{"compound": "Tl6CoCl8", "space_group": "R-3m, No. 166", "method": "r²SCAN+U+rVV10", "me* (∥ ab) [mₑ]": 48, "electron effective mass along c [mₑ]": 33}
{"compound": "Sc2Au3Ga5", "space_group": "Cmc2_1, No. 36", "method": "r²SCAN", "electronic density of states N(EF) with SO coupling [per eV per atom]": 0.26}
{"compound": "Mg2Pt3Al", "space_group": "P-3m1, No. 164", "method": "r²SCAN", "ωp [eV]": 7.52, "rms band velocity at the Fermi level [×10⁵ m/s]": 9.35, "figure of merit ρ0λ [×10⁻¹⁶ Ω m²]": 8.41, "minimum unscreened plasma frequency [eV]": 7.32, "maximum plasma energy ħω_p [eV]": 7.62, "ρλ product along the best axis [×10⁻¹⁶ Ω m²]": 8.16}
{"compound": "Sc3AuSi3", "space_group": "Pnma, No. 62", "method": "r²SCAN", "Sc 3d partial density of states at the Fermi level per eV per Sc atom": 0.51, "Au 5d partial density of states at the Fermi level per eV per Au atom": 0.050, "Si 3p partial density of states at the Fermi level per eV per Si atom": 0.085}
{"compound": "K4PaPu3O12", "space_group": "I4/mmm", "method": "r²SCAN", "volume magnetization μ0M [T]": 0.11}
{"compound": "Ba2PdIn4Ga3", "space_group": "P-4m2, No. 115", "method": "r²SCAN", "Vzz at the Ba nucleus [×10²¹ V/m²]": -2.66, "asymmetry parameter of the electric field gradient at Ba": 0.63, "magnitude of e²qQ/h at the Ba site [MHz]": 15.2, "highest nuclear quadrupole resonance frequency of barium [MHz]": 8.07}
{"compound": "Ruddlesden–Popper Li2SrNb2O7", "space_group": "Cmcm, No. 63", "method": "r²SCAN", "electron effective mass for density of states calculations [mₑ]": 1.5, "NC (300 K) [per cm³]": 4.6e+19, "energy distance from the lowest conduction band to the next [eV]": 0.04, "hole mass [mₑ]": 4.8, "density of states effective mass of holes [mₑ]": 6.1, "effective density of states in the valence band at 300 K [per cm³]": 3.7e+20}
{"compound": "PdAg5Au2", "space_group": "Cm, No. 8", "method": "r²SCAN", "R(450 nm) [%]": 54, "R(550 nm) [%]": 65, "R(633 nm) [%]": 72, "R(650 nm) [%]": 73}
{"compound": "K2Cr4O13", "space_group": "Pc", "method": "r²SCAN", "bulk modulus [GPa]": 16}
{"compound": "AgTe3I", "space_group": "Pmna", "method": "r²SCAN+rVV10 shifted to the HSE06 gap", "theoretical absorption threshold measured from the band-gap energy [eV]": 0.42, "direct absorption edge (α = 10 μm⁻¹) [eV]": 2.35, "linear absorption coefficient (direct transitions, 589 nm) [per μm]": 2.5, "ideal solar cell efficiency for a 0.5 μm thick absorber with direct absorption only [%]": 19.4}
{"compound": "La3IrAu", "space_group": "Cmcm, No. 63", "method": "r²SCAN", "mean atomic volume [Å3/atom]": 30.4}
{"compound": "CaAu3Sb2", "space_group": "Immm, No. 71", "method": "r²SCAN", "DOS at EF [per eV per atom]": 0.28}
{"compound": "La4BiTe3", "space_group": "Cmmm, No. 65", "method": "r²SCAN+rVV10", "real dielectric function ε1(633 nm)": 4.6, "Im(ε) at 633 nm": 4.9}
{"compound": "C6H8N2S4", "space_group": "P2_1/c, No. 14", "method": "r²SCAN+rVV10", "electron mass 19° off the a-axis [mₑ]": 1.6, "b-axis electron effective mass [mₑ]": 1.8, "electron effective mass at 19° from the normal to the ab plane [mₑ]": 2.9}
{"compound": "Rb2NaIrCl6", "space_group": "P-3m1", "method": "r²SCAN+rVV10", "distance to the convex hull [meV/atom]": 0.0, "E_coh [eV/atom]": 3.52, "ρ [g/cm^3]": 3.70, "E_form (SOC) [eV/atom]": -1.697}
{"compound": "Sc3MgC4", "space_group": "Immm, No. 71", "method": "r²SCAN", "R(450 nm) [%]": 34, "R(550 nm) [%]": 42, "R(633 nm) [%]": 42, "R(650 nm) [%]": 44}
{"compound": "Sc2CoAl4Si2", "space_group": "I4/mmm, No. 139", "method": "r²SCAN", "mean Bader charge on scandium atoms [e]": 1.48, "mean Bader charge on cobalt atoms [e]": -4.72, "mean Bader charge on aluminum atoms [e]": 1.63, "mean Bader charge on silicon atoms [e]": -2.38}
{"compound": "Ga2SnF8", "space_group": "P-3m1, No. 164", "method": "HSE06", "theoretical minimum direct band gap [eV]": 4.07, "theoretical Eg (with SOC) [eV]": 3.86, "theoretical spin-orbit-corrected direct band-gap energy [eV]": 4.05}
{"compound": "Bi4Ru2O11", "space_group": "P-1, No. 2", "method": "r²SCAN", "ΔE to next VB (same spin) [eV]": 0.00}
{"compound": "GaTe", "space_group": "C2/m, No. 12", "method": "r²SCAN+rVV10 shifted to the HSE06 gap", "theoretical absorption threshold measured from the band-gap energy [eV]": 0.89, "direct absorption edge (α = 10 μm⁻¹) [eV]": 2.49, "linear absorption coefficient (direct transitions, 589 nm) [per μm]": 4.2, "ideal solar cell efficiency for a 0.5 μm thick absorber with direct absorption only [%]": 6.5}
{"compound": "MnFeAs", "space_group": "Pnma, No. 62", "method": "r²SCAN", "net magnetization [μB/atom]": 0.64}
{"compound": "ScV2Ni9", "space_group": "P4/mmm, No. 123", "method": "r²SCAN", "mean atomic volume [Å3/atom]": 11.4}
{"compound": "BaCuPu2N4", "space_group": "Cmcm", "method": "r²SCAN", "net magnetization [μB/atom]": 0.88}
{"compound": "Y7ScO12", "space_group": "C2/c, No. 15", "method": "r²SCAN", "single-crystal elastic constant C44 [GPa]": 77.5, "single-crystal elastic constant C55 [GPa]": 57.2, "single-crystal elastic constant C66 [GPa]": 73.0, "single-crystal elastic constant C15 [GPa]": -0.8, "single-crystal elastic constant C25 [GPa]": 0.0, "single-crystal elastic constant C35 [GPa]": 1.2}
{"compound": "Hf4GaP", "space_group": "I422, No. 97", "method": "r²SCAN", "magnitude of e²qQ/h at the Ga site [MHz]": 58.8, "highest nuclear quadrupole resonance frequency of gallium [MHz]": 29.4, "Vzz at the P nucleus [×10²¹ V/m²]": 3.47, "asymmetry parameter of the electric field gradient at P": 0.00}
{"compound": "Zr3Zn2Ga", "space_group": "Cmmm", "method": "r²SCAN", "DOS at EF [per eV per atom]": 0.61}
{"compound": "Sr3(BO3)2", "space_group": "Pnnm, No. 58", "method": "HSE06", "theoretical minimum direct band gap [eV]": 5.30, "theoretical Eg (with SOC) [eV]": 5.30}
{"compound": "KHg(CN)2I", "space_group": "Cmcm, No. 63", "method": "r²SCAN+rVV10 shifted to the HSE06 gap", "n (E ∥ a, λ = 589 nm)": 1.94, "refractive index nb at 589 nm": 1.95, "RI at 589 nm (along c)": 1.99}
{"compound": "Sc4ZrRu5", "space_group": "P4/mmm, No. 123", "method": "r²SCAN", "DOS at EF [per eV per atom]": 0.57}
{"compound": "SrAl2S4", "space_group": "Fddd, No. 70", "method": "r²SCAN", "single-crystal elastic constant C44 [GPa]": 18.2, "single-crystal elastic constant C55 [GPa]": 22.6, "single-crystal elastic constant C66 [GPa]": 32.0}
{"compound": "NaCaHgF6", "space_group": "P4_2nm, No. 102", "method": "r²SCAN", "magnitude of e²qQ/h at the Ca site [MHz]": 3.09, "highest nuclear quadrupole resonance frequency of calcium [MHz]": 0.624}
{"compound": "Ba4BiBr3", "space_group": "Cmmm, No. 65", "method": "r²SCAN+rVV10", "Ba 5d partial density of states at the Fermi level per eV per Ba atom": 0.78, "Bi 6s partial density of states at the Fermi level per eV per Bi atom": 0.017, "Bi 6p partial density of states at the Fermi level per eV per Bi atom": 0.081, "Br 4p partial density of states at the Fermi level per eV per Br atom": 0.035}